DFT results

full-Heusler FeCo₂Ge / MS-PBEl / calculated band-gap energy 0.00 eV
Sn₃Se₄ (space group Pbam) / HISS (remark: doubtful: it relaxed to a cell whose proportions differ from the given one's by over 8%) / mean atomic volume 29.8 Å3/atom
CaGe (space group Cmcm), biaxial ε_∥ = -1.5%, (001) plane / HSE06 / lowest zone-centre optic mode frequency (negative when imaginary) 93.51 cm⁻¹
PtTe (space group P6₃/mmc) / PBEsol+SOC / N(E) within ~0.2 eV of E_F 0.577 states/eV per atom